DFT results

orthorhombic In2PAs (Ima2, no. 46) / PBE+D3 (remark: doubtful: it includes the strain energy of another functional's geometry) / formation energy per atom -0.22 eV per atom
monoclinic WMoSi4 (P2, no. 3) / PBEsol / formation energy per atom -0.48 eV per atom
rocksalt scandium monoselenide / PET-MAD-S 1.6 (machine-learned potential) (remark: doubtful: it includes the strain energy of another functional's geometry) / formation energy per atom -1.82 eV per atom
cubic aluminium antimonide (Pa-3, no. 205) / rSCAN (remark: doubtful: it includes the strain energy of another functional's geometry) / formation energy per atom -0.13 eV per atom [expt.: AlSb (cubic, F-43m): formation enthalpy = -50.2 kJ/mol (298 K)]
orthorhombic YGa3N4 (Pmmm, no. 47) / PET-MAD-S 1.6 (machine-learned potential) / formation energy per atom -0.54 eV per atom
tetragonal NaBiNb2O6 (P4mm, no. 99) / PBE / formation energy per atom -2.09 eV per atom
tetragonal CaCu2SnSe4 (I-4, no. 82) / MACE-MPA-0 (machine-learned potential) / formation energy per atom -0.63 eV per atom
rhombohedral Y2Sc2GaN5 (R3m, no. 160) / r2SCAN / formation energy per atom -1.65 eV per atom
cubic Rb4CrS4 (P-43m, no. 215) / LDA (remark: doubtful: it includes the strain energy of another functional's geometry) / formation energy per atom -1.01 eV per atom
PtPdBr8 (Imm2) / SCAN (remark: doubtful: it includes the strain energy of another functional's geometry) / formation energy per atom -0.37 eV per atom
orthorhombic Pb3HfZr2O9 (Cmmm, no. 65) / SevenNet-0 (machine-learned potential) / formation energy per atom -2.47 eV per atom
monoclinic InBN2 (C2/m, no. 12) / r2SCAN (remark: doubtful: it includes the strain energy of another functional's geometry) / formation energy per atom -0.08 eV per atom
monoclinic MgCu2CoO4 (Pm, no. 6) / PBEsol / formation energy per atom -1.04 eV per atom
trigonal Mo2SSe2Te (P3m1, no. 156) / r²SCAN+D3(BJ) / formation energy per atom -0.68 eV per atom
CdZnO2 (P3m1) / r2SCAN / formation energy per atom -1.37 eV per atom
rhombohedral Mn3Fe3Ge2 (R-3m, no. 166) / PBE (remark: doubtful) / formation energy per atom -0.10 eV per atom
monoclinic Ba4Y2ScSbSe10 (Cm, no. 8) / optB88-vdW (remark: doubtful: it includes the strain energy of another functional's geometry) / formation energy per atom -1.93 eV per atom
monoclinic Ta2Nb3N5 (C2/m, no. 12) / AM05 / formation energy per atom -1.26 eV per atom
orthorhombic GeSi2O6 (C222, no. 21) / PBEsol / formation energy per atom -2.46 eV per atom
HfTaTi2Si4 (Pmmm) / r2SCAN (remark: doubtful: it includes the strain energy of another functional's geometry) / formation energy per atom -0.41 eV per atom
orthorhombic Pb2HfTiO6 (Pmm2, no. 25) / PW91 (remark: doubtful: it includes the strain energy of another functional's geometry) / formation energy per atom -2.44 eV per atom
trigonal HfMo2N3 (P-3m1, no. 164) / MACE-MPA-0 (machine-learned potential) / formation energy per atom -0.64 eV per atom
orthorhombic Al4P3Sb (Amm2, no. 38) / PET-MAD-S 1.6+D3(BJ) (machine-learned potential) / formation energy per atom -0.52 eV per atom
orthorhombic Co4GaGe3 (Pmc21, no. 26) / PET-OMat-S (machine-learned potential) / formation energy per atom -0.21 eV per atom